DFT (r2SCAN) predicts that TiNbCu2 (space group P4/mmm) has a DOS within ~0.2 eV of E_F of 0.885 states/eV per atom, a ⟨v_F⟩ of 4.354 10⁵ m/s, an intraband plasma frequency ω_p (isotropic average) of 6.241 eV, an in-plane Drude plasma frequency of 6.705 eV, a Drude plasma energy ħω_p along the c axis of 5.189 eV and a directionally averaged resistivity–mean free path product of 6.595 10⁻¹⁶ Ω m².
HISS+SOC gives AuInAg2 (space group No. 99) (on the lattice of AuInSn2) (remark: doubtful: it relaxed to a cell whose proportions differ from the given one's by over 8%) a DOS within ~0.2 eV of E_F of 0.271 states/eV per atom and a ⟨v_F⟩ of 10.75 10⁵ m/s.
hybrid DFT (HSE06) predicts that PdCuGa2 (space group No. 225) has a DOS within ~0.2 eV of E_F of 0.166 states/eV per atom and a ⟨v_F⟩ of 14.90 10⁵ m/s.
hybrid DFT (HSE06) gives In3As2S (space group P-3m1) a DOS within ~0.2 eV of E_F of 0.154 states/eV per atom, a G_Hill of 38.82 GPa, an isotropic Young's modulus in the Voigt–Reuss–Hill (VRH) scheme of 98.80 GPa, a single-crystal elastic constant C11 of 125.2 GPa, a single-crystal elastic constant C12 of 47.44 GPa and a single-crystal elastic constant C13 of 45.32 GPa.
DFT (PBEsol) gives W3V2C5 (space group No. 187) a DOS within ~0.2 eV of E_F of 0.533 states/eV per atom, a G_Hill of 220.4 GPa, an isotropic Young's modulus in the Voigt–Reuss–Hill (VRH) scheme of 549.0 GPa, a single-crystal elastic constant C11 of 624.6 GPa, a single-crystal elastic constant C12 of 227.3 GPa and a single-crystal elastic constant C13 of 171.8 GPa.
v2-sregTM gives ZnTl2 (space group I4/mcm) (on the lattice of ZnIn2) a DOS within ~0.2 eV of E_F of 0.367 states/eV per atom.
DFT (r2SCAN) gives Au2Pd2SnSb (space group No. 160) (on the lattice of Au2In2SnSb) a DOS within ~0.2 eV of E_F of 0.470 states/eV per atom, an intraband plasma frequency ω_p (isotropic average) of 4.140 eV, an in-plane Drude plasma frequency of 4.507 eV, a Drude plasma energy ħω_p along the c axis of 3.285 eV, a directionally averaged resistivity–mean free path product of 17.38 10⁻¹⁶ Ω m² and an ab-plane ρ × λ of 15.16 10⁻¹⁶ Ω m².
HSE12s+SOC predicts that Sr2Ni2Ru2Si3Ge (space group No. 5) (-1.5% biaxial strain in the (001) plane) has a DOS within ~0.2 eV of E_F of 0.241 states/eV per atom, an elastic strain energy of 5.025 meV/atom and a mean biaxial stress (tension positive) of -3.223 GPa.
hybrid DFT (HSE06) predicts that WNbCSi (space group No. 25) (on the lattice of WMoCSi) has a DOS within ~0.2 eV of E_F of 0.444 states/eV per atom and a ⟨v_F⟩ of 4.290 10⁵ m/s.
DFT (PBEsol) predicts that PdSb2 (space group No. 58) (+1.2% uniaxial strain along [010]) has a DOS within ~0.2 eV of E_F of 0.389 states/eV per atom, an elastic strain energy of 1.498 meV/atom and a stress along the uniaxial loading direction (positive for tension) of 1.643 GPa.
hybrid DFT (HSE06) gives Cd5Zn (space group No. 187) a DOS within ~0.2 eV of E_F of 0.221 states/eV per atom.
r2SCAN+SOC predicts that SrPtCu (space group No. 187) (on the lattice of SrPtZn) has a DOS within ~0.2 eV of E_F of 0.380 states/eV per atom and a ⟨v_F⟩ of 6.635 10⁵ m/s.